Relaxed structures from a DFT study of an adlayer of MoO2 on Mo(111)

They can include metastable forms and reference structures, such as a clean host or a free molecule. Learned potentials proposed many of the starting structures, and made any amorphous part.

A slab (Mo88O8), relaxed in rev-vdW-DF2 with the first 42 atoms held:
96
Lattice="11.7814 0 0 -5.8907 10.203 0 0 0 27.5" pbc="T T F"
Mo 9.257 0.486 6
Mo 1.683 1.943 6
Mo 5.891 3.401 6
Mo -1.683 4.859 6
Mo 2.525 6.316 6
Mo 6.732 7.774 6
Mo -0.841 9.231 6
Mo 6.732 0.972 6.909
Mo -0.841 2.429 6.909
Mo 3.366 3.887 6.909
Mo 7.574 5.344 6.909
Mo 0 6.802 6.909
Mo 4.208 8.26 6.909
Mo -3.366 9.717 6.909
Mo 0 0 7.818
Mo 4.208 1.458 7.818
Mo 8.415 2.915 7.818
Mo 0.842 4.373 7.818
Mo 5.049 5.83 7.818
Mo -2.525 7.288 7.818
Mo 1.683 8.745 7.818
Mo 9.257 0.486 8.727
Mo 1.683 1.943 8.727
Mo 5.891 3.401 8.727
Mo -1.683 4.859 8.727
Mo 2.525 6.316 8.727
Mo 6.732 7.774 8.727
Mo -0.841 9.231 8.727
Mo 6.732 0.972 9.636
Mo -0.841 2.429 9.636
Mo 3.366 3.887 9.636
Mo 7.574 5.344 9.636
Mo 0 6.802 9.636
Mo 4.208 8.26 9.636
Mo -3.366 9.717 9.636
Mo 0 0 10.545
Mo 4.208 1.458 10.545
Mo 8.415 2.915 10.545
Mo 0.842 4.373 10.545
Mo 5.049 5.83 10.545
Mo -2.525 7.288 10.545
Mo 1.683 8.745 10.545
Mo 9.257 0.488 11.45
Mo -1.678 4.862 11.442
Mo 1.68 1.955 11.454
Mo 5.889 3.407 11.477
Mo 2.526 6.314 11.483
Mo 6.724 7.78 11.486
Mo -0.847 9.234 11.455
Mo 6.745 0.948 12.378
Mo -0.834 2.424 12.395
Mo 3.366 3.904 12.392
Mo 7.564 5.356 12.37
Mo -0.014 6.8 12.382
Mo 4.202 8.244 12.382
Mo -3.361 9.736 12.373
Mo 4.208 1.478 13.288
Mo 8.41 2.929 13.286
Mo 0.839 4.382 13.307
Mo 5.04 5.837 13.321
Mo -2.55 7.292 13.278
Mo 1.708 8.723 13.283
Mo 5.878 10.201 13.306
Mo 9.274 0.458 14.175
Mo 1.713 1.939 14.162
Mo 5.929 3.397 14.193
Mo -1.716 4.865 14.159
Mo 6.741 7.806 14.222
Mo -0.848 9.201 14.177
Mo 2.485 6.34 14.267
Mo 6.76 0.953 15.001
Mo -0.889 2.429 15.117
Mo 3.417 3.971 15.117
Mo 7.459 5.34 15.113
Mo -0.008 6.836 15.134
Mo 4.242 8.197 15.15
Mo -3.413 9.79 15.114
Mo 5.016 5.847 15.844
Mo -2.611 7.308 15.849
Mo 4.348 1.458 15.877
Mo 0.782 4.294 15.883
Mo 0.027 0.111 16.006
Mo 8.419 2.88 15.989
Mo 1.621 8.779 15.969
Mo -1.844 5.079 16.684
Mo 9.211 0.357 16.784
Mo 1.757 2.09 16.785
Mo -0.929 9.355 16.803
O 3.568 2.924 16.981
O 8.029 4.604 17.013
O 0.008 5.755 16.996
O -2.839 8.894 17.014
O 4.636 9.069 17.001
O 8.403 1.801 17.646
O 0.557 0.991 17.715
O 0.725 9.125 17.686

A slab (Mo88O8), relaxed in rev-vdW-DF2 with the first 42 atoms held:
96
Lattice="11.7814 0 0 -5.8907 10.203 0 0 0 27.5" pbc="T T F"
Mo 9.257 0.486 6
Mo 1.683 1.943 6
Mo 5.891 3.401 6
Mo -1.683 4.859 6
Mo 2.525 6.316 6
Mo 6.732 7.774 6
Mo -0.841 9.231 6
Mo 6.732 0.972 6.909
Mo -0.841 2.429 6.909
Mo 3.366 3.887 6.909
Mo 7.574 5.344 6.909
Mo 0 6.802 6.909
Mo 4.208 8.26 6.909
Mo -3.366 9.717 6.909
Mo 0 0 7.818
Mo 4.208 1.458 7.818
Mo 8.415 2.915 7.818
Mo 0.842 4.373 7.818
Mo 5.049 5.83 7.818
Mo -2.525 7.288 7.818
Mo 1.683 8.745 7.818
Mo 9.257 0.486 8.727
Mo 1.683 1.943 8.727
Mo 5.891 3.401 8.727
Mo -1.683 4.859 8.727
Mo 2.525 6.316 8.727
Mo 6.732 7.774 8.727
Mo -0.841 9.231 8.727
Mo 6.732 0.972 9.636
Mo -0.841 2.429 9.636
Mo 3.366 3.887 9.636
Mo 7.574 5.344 9.636
Mo 0 6.802 9.636
Mo 4.208 8.26 9.636
Mo -3.366 9.717 9.636
Mo 0 0 10.545
Mo 4.208 1.458 10.545
Mo 8.415 2.915 10.545
Mo 0.842 4.373 10.545
Mo 5.049 5.83 10.545
Mo -2.525 7.288 10.545
Mo 1.683 8.745 10.545
Mo 1.686 1.959 11.447
Mo -1.69 4.864 11.447
Mo -0.85 9.238 11.449
Mo 9.26 0.493 11.472
Mo 5.891 3.398 11.475
Mo 2.529 6.32 11.474
Mo 6.73 7.785 11.46
Mo 6.737 0.956 12.385
Mo -0.84 2.436 12.376
Mo 3.357 3.895 12.384
Mo 7.567 5.357 12.381
Mo 0.006 6.81 12.382
Mo 4.216 8.249 12.395
Mo -3.376 9.732 12.388
Mo -0.018 0.031 13.297
Mo 4.195 1.468 13.307
Mo 8.398 2.917 13.293
Mo 0.837 4.407 13.288
Mo 5.062 5.825 13.273
Mo -2.547 7.311 13.274
Mo 1.695 8.737 13.266
Mo 9.276 0.464 14.23
Mo 1.654 1.958 14.168
Mo 5.861 3.421 14.206
Mo -1.669 4.861 14.17
Mo 6.727 7.781 14.223
Mo -0.834 9.207 14.175
Mo 2.539 6.313 14.251
Mo 6.747 0.95 15.005
Mo 4.213 8.25 15.041
Mo 3.439 3.941 15.131
Mo 7.491 5.281 15.142
Mo -3.443 9.842 15.145
Mo -0.942 2.455 15.151
Mo 0.08 6.911 15.152
Mo 8.352 2.867 15.819
Mo -2.546 7.253 15.815
Mo 4.251 1.4 15.909
Mo 0.835 4.429 15.862
Mo 5.069 5.896 15.938
Mo 1.691 8.825 15.926
Mo 11.747 0.025 16.055
Mo 1.605 2.202 16.68
Mo -1.775 5.084 16.685
Mo -0.979 9.271 16.795
O -0.323 1.778 17.034
O 3.47 2.899 16.989
O 8.15 4.43 17.042
O 0.07 5.835 17.023
Mo 6.847 7.893 16.966
O -3.015 8.84 17.036
O 5.745 6.545 17.645
O 0.746 9.2 17.589
O -5.485 9.523 17.798

A slab (Mo90O12), relaxed in rev-vdW-DF2 with the first 42 atoms held:
102
Lattice="11.7814 0 0 -5.8907 10.203 0 0 0 27.5" pbc="T T F"
Mo 9.257 0.486 6
Mo 1.683 1.943 6
Mo 5.891 3.401 6
Mo -1.683 4.859 6
Mo 2.525 6.316 6
Mo 6.732 7.774 6
Mo -0.841 9.231 6
Mo 6.732 0.972 6.909
Mo -0.841 2.429 6.909
Mo 3.366 3.887 6.909
Mo 7.574 5.344 6.909
Mo 0 6.802 6.909
Mo 4.208 8.26 6.909
Mo -3.366 9.717 6.909
Mo 0 0 7.818
Mo 4.208 1.458 7.818
Mo 8.415 2.915 7.818
Mo 0.842 4.373 7.818
Mo 5.049 5.83 7.818
Mo -2.525 7.288 7.818
Mo 1.683 8.745 7.818
Mo 9.257 0.486 8.727
Mo 1.683 1.943 8.727
Mo 5.891 3.401 8.727
Mo -1.683 4.859 8.727
Mo 2.525 6.316 8.727
Mo 6.732 7.774 8.727
Mo -0.841 9.231 8.727
Mo 6.732 0.972 9.636
Mo -0.841 2.429 9.636
Mo 3.366 3.887 9.636
Mo 7.574 5.344 9.636
Mo 0 6.802 9.636
Mo 4.208 8.26 9.636
Mo -3.366 9.717 9.636
Mo 0 0 10.545
Mo 4.208 1.458 10.545
Mo 8.415 2.915 10.545
Mo 0.842 4.373 10.545
Mo 5.049 5.83 10.545
Mo -2.525 7.288 10.545
Mo 1.683 8.745 10.545
Mo -1.673 4.873 11.448
Mo 2.535 6.302 11.448
Mo 9.269 0.482 11.452
Mo 1.666 1.944 11.452
Mo 5.887 3.414 11.456
Mo 6.732 7.775 11.501
Mo -0.852 9.224 11.454
Mo 6.734 0.97 12.325
Mo -0.848 2.41 12.397
Mo 3.384 3.884 12.396
Mo 7.569 5.341 12.387
Mo -0.01 6.815 12.399
Mo 4.21 8.259 12.388
Mo -3.366 9.705 12.389
Mo 4.17 1.462 13.222
Mo 8.436 2.941 13.218
Mo 1.695 8.713 13.219
Mo 0.842 4.372 13.321
Mo 5.058 5.833 13.324
Mo -2.539 7.295 13.319
Mo 5.886 10.187 13.32
Mo 9.225 0.474 14.209
Mo 1.664 1.918 14.174
Mo 5.908 3.376 14.213
Mo -1.694 4.885 14.174
Mo 2.553 6.309 14.174
Mo -0.834 9.256 14.213
Mo 6.731 7.769 14.267
Mo 6.73 0.974 14.85
Mo -0.823 2.347 15.178
Mo 3.425 3.942 15.181
Mo 7.541 5.402 15.17
Mo -0.084 6.825 15.178
Mo 4.271 8.254 15.174
Mo -3.404 9.661 15.167
Mo 4.235 1.451 15.868
Mo 8.393 2.888 15.861
Mo 0.839 4.37 15.923
Mo 1.669 8.772 15.865
Mo 11.619 0.031 16.059
Mo 5.098 5.671 16.069
Mo -2.416 7.411 16.072
Mo 1.899 1.897 16.685
Mo -1.831 4.692 16.682
Mo 2.449 6.524 16.685
O -3.378 5.91 17.018
O 4.275 7.253 17.022
O -4.276 10.151 17.017
Mo 8.884 0.548 17.08
Mo 6.025 3.048 17.082
O -0.483 3.3 17.099
O 2.427 3.763 17.102
O 0.571 6.045 17.101
Mo -0.604 9.523 17.082
O 5.192 1.279 17.632
O 7.77 2.154 17.631
O 1.347 9.686 17.629
O 10.544 0.169 17.743
O 5.52 4.675 17.749
O -1.763 8.274 17.749

A slab (Mo90O12), relaxed in rev-vdW-DF2 with the first 42 atoms held:
102
Lattice="11.7814 0 0 -5.8907 10.203 0 0 0 27.5" pbc="T T F"
Mo 9.257 0.486 6
Mo 1.683 1.943 6
Mo 5.891 3.401 6
Mo -1.683 4.859 6
Mo 2.525 6.316 6
Mo 6.732 7.774 6
Mo -0.841 9.231 6
Mo 6.732 0.972 6.909
Mo -0.841 2.429 6.909
Mo 3.366 3.887 6.909
Mo 7.574 5.344 6.909
Mo 0 6.802 6.909
Mo 4.208 8.26 6.909
Mo -3.366 9.717 6.909
Mo 0 0 7.818
Mo 4.208 1.458 7.818
Mo 8.415 2.915 7.818
Mo 0.842 4.373 7.818
Mo 5.049 5.83 7.818
Mo -2.525 7.288 7.818
Mo 1.683 8.745 7.818
Mo 9.257 0.486 8.727
Mo 1.683 1.943 8.727
Mo 5.891 3.401 8.727
Mo -1.683 4.859 8.727
Mo 2.525 6.316 8.727
Mo 6.732 7.774 8.727
Mo -0.841 9.231 8.727
Mo 6.732 0.972 9.636
Mo -0.841 2.429 9.636
Mo 3.366 3.887 9.636
Mo 7.574 5.344 9.636
Mo 0 6.802 9.636
Mo 4.208 8.26 9.636
Mo -3.366 9.717 9.636
Mo 0 0 10.545
Mo 4.208 1.458 10.545
Mo 8.415 2.915 10.545
Mo 0.842 4.373 10.545
Mo 5.049 5.83 10.545
Mo -2.525 7.288 10.545
Mo 1.683 8.745 10.545
Mo 9.267 0.501 11.448
Mo 1.693 1.929 11.448
Mo 5.89 3.403 11.501
Mo -1.694 4.852 11.454
Mo 2.536 6.312 11.452
Mo 6.715 7.774 11.452
Mo -0.846 9.243 11.456
Mo 0.001 6.8 12.325
Mo 6.727 0.968 12.387
Mo -0.852 2.442 12.399
Mo 3.368 3.887 12.388
Mo 7.574 5.332 12.389
Mo 4.201 8.24 12.397
Mo -3.348 9.714 12.396
Mo 0.854 4.34 13.219
Mo -2.562 7.292 13.222
Mo 1.704 8.771 13.218
Mo 4.215 1.46 13.323
Mo 8.4 2.921 13.319
Mo 5.045 5.814 13.32
Mo -5.891 10.202 13.321
Mo 9.245 0.512 14.175
Mo 1.711 1.936 14.174
Mo -1.676 4.883 14.214
Mo 2.492 6.304 14.209
Mo 6.712 7.748 14.174
Mo -0.824 9.206 14.213
Mo 5.889 3.396 14.266
Mo -0.004 6.803 14.85
Mo 6.698 1.03 15.169
Mo -0.926 2.452 15.177
Mo 3.43 3.882 15.173
Mo 7.535 5.287 15.167
Mo 4.225 8.177 15.178
Mo -3.308 9.771 15.18
Mo 0.827 4.399 15.865
Mo -2.498 7.28 15.868
Mo 1.66 8.719 15.862
Mo 5.888 10.199 15.923
Mo 4.256 1.298 16.069
Mo 8.524 3.037 16.07
Mo 4.886 5.862 16.06
Mo 9.106 0.319 16.682
Mo 1.607 2.152 16.684
Mo 6.948 7.726 16.685
O 7.561 1.538 17.019
O 3.434 2.879 17.023
O 6.662 5.778 17.017
O -0.27 1.671 17.101
Mo -1.445 5.149 17.082
Mo 2.151 6.378 17.08
Mo -0.709 8.876 17.083
O 4.566 9.13 17.099
O -4.306 9.592 17.101
O 0.506 5.313 17.63
O -1.541 7.107 17.632
O 1.036 7.984 17.632
O 4.675 0.3 17.749
O 9.179 3.898 17.748
O 3.811 6.001 17.743

A slab (Mo90O12), relaxed in rev-vdW-DF2 with the first 42 atoms held:
102
Lattice="11.7814 0 0 -5.8907 10.203 0 0 0 27.5" pbc="T T F"
Mo 9.257 0.486 6
Mo 1.683 1.943 6
Mo 5.891 3.401 6
Mo -1.683 4.859 6
Mo 2.525 6.316 6
Mo 6.732 7.774 6
Mo -0.841 9.231 6
Mo 6.732 0.972 6.909
Mo -0.841 2.429 6.909
Mo 3.366 3.887 6.909
Mo 7.574 5.344 6.909
Mo 0 6.802 6.909
Mo 4.208 8.26 6.909
Mo -3.366 9.717 6.909
Mo 0 0 7.818
Mo 4.208 1.458 7.818
Mo 8.415 2.915 7.818
Mo 0.842 4.373 7.818
Mo 5.049 5.83 7.818
Mo -2.525 7.288 7.818
Mo 1.683 8.745 7.818
Mo 9.257 0.486 8.727
Mo 1.683 1.943 8.727
Mo 5.891 3.401 8.727
Mo -1.683 4.859 8.727
Mo 2.525 6.316 8.727
Mo 6.732 7.774 8.727
Mo -0.841 9.231 8.727
Mo 6.732 0.972 9.636
Mo -0.841 2.429 9.636
Mo 3.366 3.887 9.636
Mo 7.574 5.344 9.636
Mo 0 6.802 9.636
Mo 4.208 8.26 9.636
Mo -3.366 9.717 9.636
Mo 0 0 10.545
Mo 4.208 1.458 10.545
Mo 8.415 2.915 10.545
Mo 0.842 4.373 10.545
Mo 5.049 5.83 10.545
Mo -2.525 7.288 10.545
Mo 1.683 8.745 10.545
Mo 9.277 0.48 11.442
Mo 1.671 1.935 11.448
Mo -1.682 4.869 11.45
Mo 5.888 3.427 11.465
Mo 2.529 6.3 11.454
Mo 6.732 7.776 11.515
Mo -0.857 9.223 11.456
Mo 6.729 0.974 12.305
Mo -0.831 2.409 12.393
Mo 3.39 3.896 12.391
Mo 7.576 5.346 12.4
Mo -0.033 6.807 12.387
Mo 4.208 8.24 12.382
Mo -3.367 9.699 12.396
Mo 4.188 1.473 13.22
Mo 8.44 2.937 13.213
Mo 1.681 8.696 13.204
Mo 0.842 4.362 13.305
Mo -2.566 7.267 13.34
Mo 5.065 5.852 13.351
Mo 5.902 10.17 13.352
Mo 9.223 0.459 14.143
Mo 1.712 1.947 14.162
Mo 5.912 3.413 14.209
Mo -1.713 4.858 14.181
Mo 2.517 6.314 14.177
Mo -0.846 9.257 14.19
Mo 6.72 7.736 14.302
Mo 6.745 0.962 14.847
Mo -3.356 9.671 15.139
Mo -0.799 2.281 15.218
Mo 3.427 3.972 15.186
Mo -0.119 6.814 15.153
Mo 4.17 8.289 15.169
Mo 7.517 5.412 15.421
Mo 8.47 2.848 15.816
Mo 1.601 8.715 15.837
Mo 4.285 1.485 15.859
Mo 0.833 4.332 15.911
Mo 11.701 0.026 16.027
Mo 4.967 5.816 16.048
Mo -2.398 7.459 16.102
Mo 1.929 1.906 16.677
Mo -1.758 4.664 16.697
Mo 2.323 6.429 16.792
Mo 8.857 0.455 16.853
Mo 6.206 2.996 16.965
O 4.427 9.274 17.03
O -4.259 10.15 17.001
O -0.437 3.252 17.12
O 2.421 3.768 17.102
O 0.417 5.975 17.091
Mo -0.565 9.576 17.101
O 6.299 4.884 17.226
O -3.171 5.94 17.151
O 5.254 1.322 17.646
O 7.938 2.094 17.625
O 3.98 6.379 17.656
O 1.354 9.561 17.675
O -1.768 8.359 17.76

A slab (Mo91O14), relaxed in rev-vdW-DF2 with the first 42 atoms held:
105
Lattice="11.7814 0 0 -5.8907 10.203 0 0 0 27.5" pbc="T T F"
Mo 9.257 0.486 6
Mo 1.683 1.943 6
Mo 5.891 3.401 6
Mo -1.683 4.859 6
Mo 2.525 6.316 6
Mo 6.732 7.774 6
Mo -0.841 9.231 6
Mo 6.732 0.972 6.909
Mo -0.841 2.429 6.909
Mo 3.366 3.887 6.909
Mo 7.574 5.344 6.909
Mo 0 6.802 6.909
Mo 4.208 8.26 6.909
Mo -3.366 9.717 6.909
Mo 0 0 7.818
Mo 4.208 1.458 7.818
Mo 8.415 2.915 7.818
Mo 0.842 4.373 7.818
Mo 5.049 5.83 7.818
Mo -2.525 7.288 7.818
Mo 1.683 8.745 7.818
Mo 9.257 0.486 8.727
Mo 1.683 1.943 8.727
Mo 5.891 3.401 8.727
Mo -1.683 4.859 8.727
Mo 2.525 6.316 8.727
Mo 6.732 7.774 8.727
Mo -0.841 9.231 8.727
Mo 6.732 0.972 9.636
Mo -0.841 2.429 9.636
Mo 3.366 3.887 9.636
Mo 7.574 5.344 9.636
Mo 0 6.802 9.636
Mo 4.208 8.26 9.636
Mo -3.366 9.717 9.636
Mo 0 0 10.545
Mo 4.208 1.458 10.545
Mo 8.415 2.915 10.545
Mo 0.842 4.373 10.545
Mo 5.049 5.83 10.545
Mo -2.525 7.288 10.545
Mo 1.683 8.745 10.545
Mo 9.251 0.475 11.456
Mo 1.685 1.95 11.458
Mo 5.888 3.402 11.467
Mo -1.671 4.857 11.485
Mo 2.53 6.308 11.464
Mo 6.73 7.751 11.468
Mo -0.847 9.232 11.459
Mo 6.736 0.978 12.376
Mo -0.847 2.408 12.357
Mo 3.362 3.907 12.395
Mo 7.574 5.335 12.361
Mo 0.003 6.814 12.382
Mo 4.215 8.237 12.375
Mo -3.373 9.686 12.378
Mo 5.881 10.17 13.231
Mo 4.193 1.457 13.269
Mo 8.431 2.911 13.27
Mo 0.837 4.372 13.314
Mo 5.06 5.823 13.35
Mo -2.524 7.274 13.288
Mo 1.686 8.742 13.267
Mo 1.638 1.909 14.132
Mo 9.266 0.469 14.18
Mo 5.907 3.443 14.207
Mo -1.695 4.834 14.209
Mo 2.555 6.362 14.219
Mo 6.726 7.72 14.212
Mo -0.865 9.244 14.192
Mo 6.799 0.993 15.073
Mo -0.815 2.398 15.129
Mo 7.625 5.278 15.114
Mo -0.028 6.777 15.097
Mo 3.315 3.906 15.155
Mo 4.233 8.216 15.159
Mo -3.408 9.63 15.155
Mo 4.107 1.569 15.791
Mo 0.911 4.314 15.901
Mo 1.58 8.858 15.928
Mo 5.872 10.099 15.891
Mo 8.474 2.819 15.998
Mo -2.442 7.287 15.965
Mo 4.989 5.713 16.295
Mo 6.009 3.219 16.834
Mo 1.633 1.745 16.868
O 8.081 6.086 16.948
Mo 2.449 6.519 16.863
Mo 6.744 7.545 16.918
O 3.161 0.25 17.04
Mo 9.303 0.366 17.007
O 5.745 1.226 17.012
O -0.001 2.947 16.983
O 0.582 5.992 16.978
O 3.263 8.473 17.011
Mo -0.915 9.408 17.01
O 8.845 2.11 17.71
O -1.861 7.967 17.703
O 0.742 8.994 17.724
O 5.976 4.736 17.809
O 3.94 6.124 17.895
Mo 5.928 9.987 18.42
O 1.227 1.134 18.739
O 6.419 8.21 18.684
O 10.104 0.108 18.848

A slab (Mo91O14), relaxed in rev-vdW-DF2 with the first 42 atoms held:
105
Lattice="11.7814 0 0 -5.8907 10.203 0 0 0 27.5" pbc="T T F"
Mo 9.257 0.486 6
Mo 1.683 1.943 6
Mo 5.891 3.401 6
Mo -1.683 4.859 6
Mo 2.525 6.316 6
Mo 6.732 7.774 6
Mo -0.841 9.231 6
Mo 6.732 0.972 6.909
Mo -0.841 2.429 6.909
Mo 3.366 3.887 6.909
Mo 7.574 5.344 6.909
Mo 0 6.802 6.909
Mo 4.208 8.26 6.909
Mo -3.366 9.717 6.909
Mo 0 0 7.818
Mo 4.208 1.458 7.818
Mo 8.415 2.915 7.818
Mo 0.842 4.373 7.818
Mo 5.049 5.83 7.818
Mo -2.525 7.288 7.818
Mo 1.683 8.745 7.818
Mo 9.257 0.486 8.727
Mo 1.683 1.943 8.727
Mo 5.891 3.401 8.727
Mo -1.683 4.859 8.727
Mo 2.525 6.316 8.727
Mo 6.732 7.774 8.727
Mo -0.841 9.231 8.727
Mo 6.732 0.972 9.636
Mo -0.841 2.429 9.636
Mo 3.366 3.887 9.636
Mo 7.574 5.344 9.636
Mo 0 6.802 9.636
Mo 4.208 8.26 9.636
Mo -3.366 9.717 9.636
Mo 0 0 10.545
Mo 4.208 1.458 10.545
Mo 8.415 2.915 10.545
Mo 0.842 4.373 10.545
Mo 5.049 5.83 10.545
Mo -2.525 7.288 10.545
Mo 1.683 8.745 10.545
Mo 9.272 0.482 11.449
Mo 1.673 1.936 11.444
Mo 5.885 3.414 11.451
Mo -1.672 4.876 11.458
Mo 2.53 6.299 11.451
Mo 6.741 7.764 11.498
Mo -0.848 9.231 11.458
Mo 6.74 0.978 12.332
Mo 4.216 8.231 12.345
Mo -0.834 2.413 12.394
Mo 3.382 3.879 12.385
Mo 7.579 5.349 12.405
Mo -0.025 6.823 12.388
Mo -3.363 9.7 12.399
Mo 4.189 1.464 13.236
Mo 8.432 2.973 13.223
Mo 1.7 8.703 13.242
Mo 0.84 4.373 13.313
Mo 5.077 5.8 13.323
Mo -2.541 7.289 13.341
Mo 5.901 10.147 13.312
Mo 9.239 0.479 14.151
Mo 1.672 1.939 14.158
Mo 5.912 3.4 14.208
Mo -1.693 4.881 14.187
Mo 2.499 6.273 14.163
Mo -0.795 9.285 14.212
Mo 6.723 7.74 14.284
Mo 6.805 0.972 14.874
Mo 4.232 8.17 14.989
Mo -0.832 2.315 15.073
Mo -0.045 6.89 15.132
Mo 3.427 3.952 15.205
Mo -3.434 9.675 15.169
Mo 7.574 5.443 15.402
Mo 4.214 1.478 15.836
Mo 8.474 2.886 15.876
Mo 0.789 4.292 15.963
Mo 1.798 8.739 15.957
Mo 4.966 5.784 16.065
Mo -2.362 7.556 16.054
Mo 5.587 10.159 16.136
Mo 1.859 1.905 16.677
Mo -1.706 4.762 16.82
Mo 2.324 6.357 16.78
O 4.008 9.049 16.821
Mo 6.071 3.143 16.852
O -4.399 10.161 16.946
O 0.359 6.029 17.036
O 2.433 3.759 17.104
O -3.11 6.076 17.123
Mo -0.508 9.624 17.059
Mo 8.94 0.674 17.182
O 6.428 5.031 17.169
O 5.306 1.394 17.541
O -0.345 3.572 17.671
O 3.978 6.287 17.667
O -1.646 8.38 17.743
O 1.425 9.762 17.658
O 7.928 2.432 17.818
O 10.729 0.932 17.955
Mo 9.862 2.668 18.489
O 9.63 2.928 20.149

A slab (Mo91O14), relaxed in rev-vdW-DF2 with the first 42 atoms held:
105
Lattice="11.7814 0 0 -5.8907 10.203 0 0 0 27.5" pbc="T T F"
Mo 9.257 0.486 6
Mo 1.683 1.943 6
Mo 5.891 3.401 6
Mo -1.683 4.859 6
Mo 2.525 6.316 6
Mo 6.732 7.774 6
Mo -0.841 9.231 6
Mo 6.732 0.972 6.909
Mo -0.841 2.429 6.909
Mo 3.366 3.887 6.909
Mo 7.574 5.344 6.909
Mo 0 6.802 6.909
Mo 4.208 8.26 6.909
Mo -3.366 9.717 6.909
Mo 0 0 7.818
Mo 4.208 1.458 7.818
Mo 8.415 2.915 7.818
Mo 0.842 4.373 7.818
Mo 5.049 5.83 7.818
Mo -2.525 7.288 7.818
Mo 1.683 8.745 7.818
Mo 9.257 0.486 8.727
Mo 1.683 1.943 8.727
Mo 5.891 3.401 8.727
Mo -1.683 4.859 8.727
Mo 2.525 6.316 8.727
Mo 6.732 7.774 8.727
Mo -0.841 9.231 8.727
Mo 6.732 0.972 9.636
Mo -0.841 2.429 9.636
Mo 3.366 3.887 9.636
Mo 7.574 5.344 9.636
Mo 0 6.802 9.636
Mo 4.208 8.26 9.636
Mo -3.366 9.717 9.636
Mo 0 0 10.545
Mo 4.208 1.458 10.545
Mo 8.415 2.915 10.545
Mo 0.842 4.373 10.545
Mo 5.049 5.83 10.545
Mo -2.525 7.288 10.545
Mo 1.683 8.745 10.545
Mo 9.238 0.479 11.458
Mo 1.681 1.947 11.46
Mo 5.894 3.403 11.464
Mo -1.683 4.859 11.452
Mo 2.526 6.301 11.486
Mo 6.725 7.751 11.458
Mo -0.84 9.228 11.46
Mo 6.731 0.957 12.37
Mo -0.86 2.418 12.373
Mo 3.381 3.884 12.386
Mo 7.582 5.338 12.381
Mo -0.005 6.814 12.379
Mo 4.205 8.249 12.361
Mo -3.38 9.706 12.351
Mo 5.861 10.172 13.222
Mo 4.21 1.443 13.269
Mo 8.41 2.903 13.291
Mo 0.813 4.364 13.289
Mo 5.062 5.809 13.327
Mo -2.533 7.292 13.286
Mo 1.679 8.72 13.283
Mo 1.65 1.921 14.141
Mo 9.25 0.453 14.207
Mo 5.922 3.386 14.22
Mo -1.686 4.88 14.2
Mo 2.553 6.326 14.22
Mo 6.721 7.77 14.175
Mo -0.887 9.264 14.218
Mo 6.76 0.894 15.075
Mo 3.318 3.87 15.057
Mo 7.568 5.334 15.141
Mo 0.027 6.809 15.115
Mo -3.451 9.704 15.107
Mo -0.837 2.416 15.184
Mo 4.171 8.17 15.175
Mo 0.897 4.361 15.828
Mo 4.081 1.559 15.915
Mo 5.812 10.125 15.872
Mo 8.477 2.908 15.972
Mo 5.132 5.736 16.048
Mo -2.518 7.422 15.973
Mo 1.541 8.678 15.998
Mo 9.107 0.254 16.947
Mo 1.498 1.823 16.884
Mo -1.79 4.927 16.871
Mo 6.719 7.65 16.862
O 2.9 0.296 16.96
Mo 5.959 2.988 16.981
O 0.023 5.811 16.952
O 3.294 8.448 17.003
O 7.47 1.519 17.056
O -0.127 3.112 17.06
O 8.228 6.032 17.059
Mo -0.897 9.568 17.183
O 5.318 4.603 17.65
O 5.026 1.319 17.722
O 8.96 3.609 17.735
O -1.929 8.141 17.721
O 0.774 9.1 17.8
Mo 5.747 10.049 18.375
O 9.897 0.33 18.745
O 1.025 1.19 18.736
O 6.371 8.315 18.651
